Crystal, Space group, System, Functional, Remark, Result, measured
"AlN(10-10), with one NH2 on each top Al and one H on each top N", -, "band of the antisymmetric N-H stretch of hydrogen-bonded NH2 bonded to Al (one mode per cell) at the reacting site after the step N-H* + Hf(NMe2)4 → N-Hf(NMe2)3* + HNMe2, 0.9 nm² cell", rev-vdW-DF2, the product may have lower forms, wave number (harmonic) 3428 cm-1, -
the reaction Ta(NH)Cl4* → Ta(HCl)NCl3* on N-terminated ε-TaN(10-11), -, -, rev-vdW-DF2, "this method missed its lab check; a bond is so stretched that an adsorbate may be little more than its pieces; the barrier may be too low, as DFT didn't follow the whole path; the barrier may be far too high, as the path may not begin at the reactant's lowest pose", forward activation barrier from the adsorbed reactant 2.65 eV, -
NiCl₂(101̄4) with a single NiCl₂ unit added, -, "reaction Ni(NH3)* + NH3(g) → Ni(NH3)2* at the added Ni atom (originally bonded to 4 Cl), 1.44 nm² cell", r2SCAN+rVV10, not checked against measurements, energy change on ligand uptake -1.28 eV, -
gas-phase dissociation SiMe2(OiPr)⁺ → SiMe(OiPr)⁺ + CH3, -, -, ωB97M-V//ωB97X-D3(BJ), not checked against measurements, dissociation energy at 0 K 4.14 eV, -
monoclinic ZrO2, P21/c, "N migration by the vacancy mechanism, path: the lowest for long-range travel within one plane, on O's site, paired with a vacancy of O, charge +1", DFT-HSE06, a rival form or path lies close; not checked against measurements, "lowest eigenvalue of the saddle-point elastic dipole tensor relative to the orientation-averaged ground state (positive for lattice expansion) -5.6 eV; intermediate principal value of the saddle-point elastic dipole tensor relative to the orientation-averaged ground state (positive = expansive) 0.6 eV; max. principal value of the migration dipole tensor, transition state minus orientational average of the ground state (> 0 for expansion) 2.9 eV", -
"Mo native oxide, modeled as a-MoO₃ with 4.1 OH/nm²", -, "H2O adsorbed on a full inhibitor layer of aniline (bound by aniline + OH* → C6H6N* + H2O; 2.7 per nm²), 1.46 nm² cell", transition-state theory on rev-vdW-DF2//r2SCAN+rVV10, r2SCAN+rVV10 missed its lab check on layers' densities and losses; one patch of a glass that a learned potential made, "lg(k_des/s⁻¹), molecular desorption, T = 150 °C 12.4", -
amorphous InGaZnO4 of low density (4.75 g/cm³), -, "O atom (bonded to 2 In and 1 Ga at 1.85 to 2.30 Å), defect-free, quenched sample 3", HSE06 on r2SCAN geometries, such values missed their lab check; a learned potential made the glass, electric quadrupole coupling constant C_Q of the O-17 nucleus 5.05 MHz, -
β-trisilicon tetranitride, -, Hf-for-Si substitution, DD-RSH-CAM, this charge state isn't settled, "shortest Hf–N separation, defect charge +1 1.97 Å; off-centre displacement of the Hf atom at charge +1 0.14 Å; shortest Hf–N separation, defect charge 0 1.98 Å; off-centre displacement of the Hf atom at charge 0 0.14 Å; shortest Hf–N separation, defect charge -1 2.00 Å; off-centre displacement of the Hf atom at charge -1 0.29 Å", -
gas-phase dissociation RhCp(NH3) → RhCp + NH3, -, -, ωB97M-V//ωB97X-D3(BJ), not checked against measurements, ΔE_diss(0 K) 0.99 eV, -
amorphous In-Ga-Zn oxide (In:Ga:Zn = 1:3:2), -, "O atom (bonded to 2 Ga and 1 Zn; 3.16 Å from the defect) at an O vacancy (charge +2; the missing O was bonded to 2 Ga and 1 Zn; nearest metals Ga at 2.3 Å, Zn at 2.7 Å, Ga at 3.2 Å, Ga at 3.4 Å and Zn at 3.5 Å)", DFT-r2SCAN, such values missed their lab check; a learned potential made the glass, electric quadrupole coupling constant C_Q of the O-17 nucleus 5.42 MHz; quadrupole asymmetry parameter η 0.80, -
wurtzite beryllium monoxide, -, "B-for-Be substitution, charge +1, no free-carrier scattering, averaged over directions", PBEsol (partly with r2SCAN force constants) + T-matrix and Boltzmann transport, the same calculation in r2SCAN missed its lab check on dopants that give free carriers; the defect's scattering is probably a little low, "lattice thermal conductivity at 300 K for a defect concentration of 1 × 10¹⁷ cm⁻³ 371 W m⁻¹ K⁻¹; lattice thermal conductivity at 300 K for a defect concentration of 1 × 10¹⁸ cm⁻³ 369 W m⁻¹ K⁻¹; κ_L at 300 K with 1 × 10¹⁹ defects/cm³ 354 W m⁻¹ K⁻¹; lattice thermal conductivity κ_L (300 K, 1e20 defects/cm³) 273 W m⁻¹ K⁻¹; 300 K lattice thermal conductivity at a defect density of 1E21 cm-3 148 W m⁻¹ K⁻¹", -
aluminium (Al), Fm3̄m, -, RPBE, -, cohesive energy of the solid 3.16 eV per atom, cohesive energy = 330 kJ/mol (sublimation enthalpy at 298 K)
tetragonal (P42/nmc) HfO₂ doped with 6.25 at.% Ti (cation basis), -, "clamped to the polar phase's (111) plane at -2% biaxial strain, in its own lowest orientation, one quasi-random Hf30Ti2O64 cell", HSE06 on r2SCAN+rVV10 geometries, "not checked against measurements; the tetragonal cell is distorted, and is tetragonal only on average", calculated band-gap energy (counting any defect levels) 5.02 eV, -
clean W(110) surface, -, "reaction MoCl5 → MoCl4* + Cl* at a full inhibitor layer of 1-hexene (bound by BuCHCH2 → C6H11* + ½ H2; 3.4 per nm²), less one molecule per cell,, 1.48 nm² cell", r2SCAN+rVV10, "an unconfirmed saddle; the inhibitors move aside, over an unknown barrier", Mo–Cl distance between the reacting atoms in the transition state 3.58 Å; Mo–W distance between the reacting atoms in the transition state 3.01 Å; Cl–W distance between the reacting atoms in the transition state 2.90 Å, -
non-crystalline Al₂O₃ with 7.2 surface OH groups per square nanometer, -, "reaction HfCp2Me2 → Hf(C5H5)2Me* + Me* (HfCp2Me2 = bis(cyclopentadienyl)dimethylhafnium), 1.11 nm² cell, gas at 10 Pa", transition-state theory on rev-vdW-DF2//r2SCAN+rVV10, this method missed its lab check on sticking probabilities; includes a surface proton's move; one patch of a glass that a learned potential made; other bonds change too; the slab has a lower form; with estimated vibrations, log10(k/s⁻¹) from the adsorbed state at 250 °C 1.9, -
hexagonal MoSi₂(101̄1) surface reaction Si₂H₆(ad) + F(ad) → SiH₃SiH₂(ad) + HF(ad) (Si termination), -, -, r2SCAN+rVV10//rev-vdW-DF2, the same calculation in rev-vdW-DF2 missed its lab check, activation energy relative to the separately adsorbed reactants 1.62 eV, -
a free-standing (111) film of 5 cation layers cut from polar orthorhombic (Pca21) HfO2, -, "polar axis c, with 4 × (O replaced by 2 F) on each face per 45 Å² cell", r2SCAN on r2SCAN+rVV10 geometries, not checked against measurements; includes the effect of the field from its faces' net charge, "excess energy normalised to surface area, averaged over both sides, taking the crystal and free HF and H₂O at 0 K as zero -1.066 J/m^2; relative energy (references: monoclinic P21/c bulk, free HF and free H₂O, 0 K) -237.2 meV per cation; total-energy change per oxygen atom of the bare film replaced by 2 F, with uptake of HF and release of H₂O (exothermic if negative) -1.800 eV", -
"gaseous Zr(C14H24N)(C7H7) (C14H24N has SMILES Cc1c(C(C)(C)C)[n-]c(C(C)(C)C)c1C, C7H7 has SMILES C1=CC=C[CH-]C=C1)", -, "from the crystal with space group P212121, 4 formula units per primitive cell", rev-vdW-DF2, -, dipole moment 2.91 D; mean Zr–N bond distance 2.336 Å; mean Zr–C bond distance 2.411 Å, -
gallium(III) antimonide (GaSb), F4̄3m, "1/2[11̄0](111) slip, in the shuffle set, with 10×10²⁰ free electrons per cm³", HSE06 on r2SCAN geometries, not checked against measurements; the cell has little or no gap, "γ_usf, relaxed parallel as well as perpendicular to the slip plane 678 mJ/m²", -
reaction Ru(dmpd)2(g) + 3/2 (CH3)3CNH2(g) → Ru(s) + 37/4 C2H4(g) + 3/2 HCN(g), -, "dmpd: 2,4-dimethylpentadienyl", r2SCAN+rVV10//rev-vdW-DF2, "this method missed its lab check, putting depositions too far uphill", electronic reaction energy ΔE_r 9.56 eV; reaction free energy at 200 °C with each gas at 1 bar 2.15 eV; reaction free energy at 300 °C with each gas at 1 bar 0.78 eV; reaction free energy at 400 °C with each gas at 1 bar -0.58 eV, -
12-formula-unit anatase TiO₂ cell containing 2 Nd_Ti and 1 oxygen vacancy (V_O), -, "lowest arrangement found, stress-free, space group P1, the ideal anatase cell's axes a ≤ b", r2SCAN+rVV10, this method missed its lab check; the anatase cell is partly reconstructed, polar soft-mode frequency ω_SM along a 73 cm-1; frequency of the soft mode polarized along b 280 cm-1; soft TO mode frequency for E ∥ c 276 cm-1; proportion of the ionic dielectric response along a arising from the soft phonon 0.09; soft-mode share of the b-axis lattice permittivity 0.12; fraction of the c-axis ionic permittivity due to the soft mode 0.11, -
SiO₂(101) surface (α-cristobalite) bearing 4.9 OH/nm² as single silanols, -, "reaction O-SiMe2(NMe2)* + N2O → O-SiMe(NMe2)(OMe)* + N2 (oxidant's insertion; following O-H* + SiMe2(NMe2)2 → O-SiMe2(NMe2)* + HNMe2; the grafted Si is bonded to one O of the surface), 1.63 nm² cell", HSE06-D3(BJ)//r2SCAN+rVV10, not checked against measurements, "adsorption energy before reaction (negative if bound) -0.28 eV; energy of reaction between isolated reactants and isolated products -3.00 eV; reaction energy from separated reactants to separated products, best site found -3.13 eV; reaction energy from separated reactants to adsorbed products, before desorption -3.17 eV; desorption energy of the gaseous product 0.18 eV", -
amorphous oxide with a metal composition of In:Ga:Zn = 1:2:1, -, "Zn atom (bonded to 4 O; 3.72 Å from the defect) at interstitial H (charge +1; as a hydroxyl; nearest metals In at 2.5 Å, Ga at 2.5 Å, In at 2.6 Å, Ga at 3.0 Å and Ga at 3.0 Å)", LAK on r2SCAN geometries, such values missed their lab check; a learned potential made the glass; includes a lasting rearrangement of the glass, C_Q(⁶⁷Zn) 12.0 MHz, -
gas-phase dissociative electron attachment e⁻ + Ga(vinyl)2 → Ga(vinyl)⁻ + C2H3, -, -, ωB97M-V//ωB97X-D3(BJ), not checked against measurements, thermodynamic threshold (T = 0 K) 1.71 eV, -
gas-phase dissociation SiI(OMe)2 → SiI(OMe) + OCH3, -, -, CCSD(T)//ωB97X-D3(BJ), not checked against measurements, ΔE_diss(0 K) 2.96 eV, -
an isolated pair of neutral Al and Sb atoms, -, "lowest electronic state found, classical scattering by the repulsive part of the potential, by centre-of-mass energy", scalar-relativistic LDA, not checked against measurements, momentum-transfer cross section at 100 eV 3.82 Å²; momentum-transfer cross section at 300 eV 2.31 Å²; momentum-transfer cross section at 1000 eV 1.19 Å², -
gas-phase reaction Hf(MeCp)2(CH3)2 + cyclo[OSiH2OSiH2OSiH2] → Hf(OSiH2OSiH2OSiH2CH3)(MeCp)2(CH3), -, second reactant: a molecular model of a siloxane ring of three Si; surface modeled: silica, ωB97M-V//ωB97X-D3(BJ), not checked against measurements, activation enthalpy ΔH‡ at 298 K for the singlet pathway from isolated reactants 64.7 kJ/mol, -
one Co atom on free-standing monolayer 1H-WS2 with two neighbouring S vacancies in the upper face, -, where it lands from above, r2SCAN+rVV10, -, Q_B(Co) 0.13 e; site-projected moment of Co (Hirshfeld scheme) 1.56 Bohr magnetons; total spin magnetic moment 1 Bohr magnetons; shortest Co–W interatomic distance 2.47 Å, -
"Sc:ZrO₂, tetragonal P42/nmc, 6.25% cation-site substitution with 1.56% compensating and 1.56% additional uncompensated O-site vacancies", -, "stress-free, one quasi-random Zr30Sc2O62 cell", DFT-r2SCAN, the same calculation in r2SCAN+rVV10 missed its lab check, "mean static dielectric constant at fixed strain 48.6; lowest eigenvalue of the clamped static dielectric tensor 19.9; middle eigenvalue of the static dielectric tensor at fixed strain 59.6; ε_max^S (static, largest principal value) 66.2", -
isolated system of one neutral rhenium atom and one neutral bismuth atom, -, "lowest electronic state found, relative to the separate atoms", scalar-relativistic LDA, not checked against measurements, pair interaction energy at an interatomic distance of 1 Å 361.9 eV; pair interaction energy at an interatomic distance of 1.1 Å 231.6 eV, -
MoCl₄* → MoCl₃* + Cl* on Mo(110) precovered with 10.7 O/nm², -, 1.12 nm² cell, harmonic transition-state theory on optB88-vdW//rev-vdW-DF2, "the same calculation in rev-vdW-DF2 missed its lab check on clean surfaces' barriers; it may split as it lands; a ligand has nearly left the adsorbed molecule; the layer has a lower arrangement that the search missed; may be too fast, as any rise to the separated fragments isn't counted", log10(k_f/s⁻¹) at 200 °C 12.1; log10(k_f/s⁻¹) at 300 °C 12.2; log10(k_f/s⁻¹) at 400 °C 12.2, -
In-Zn-O in the amorphous phase (In:Zn at. ratio 1:5), -, "Zn atom (with a share of the trapped electrons; neighbours O at 1.95 and 2.03 Å; H at 1.78 Å; nearest metal Zn at 2.42 Å; 1.78 Å from the defect) at an O vacancy holding one H (charge -1; as H on metal; the missing O was bonded to 4 Zn; nearest metals Zn at 1.8 Å, Zn at 1.9 Å, Zn at 2.2 Å, Zn at 2.8 Å and Zn at 3.4 Å)", LAK ΔSCF on r2SCAN geometries, "not checked against measurements; a learned potential made the glass; it may ionize in a larger cell; metals trap two of the electrons, and in HSE06 such forms are almost never as stable as charge +1; without the cell's charged background, about 0.2 eV higher per unit of positive charge", Zn 2p core-level binding energy shift relative to the Zn average in the defect-free film 0.56 eV, -